crystal & space group & functional & average volume per atom [Å³ per atom] \\
\hline
AlGaNP & R3m & DFT-PBE & 15.9 \\
CuAgGa2Se4 & I-4 & CHGNet 0.3.0 (machine-learned potential) & 24.1 \\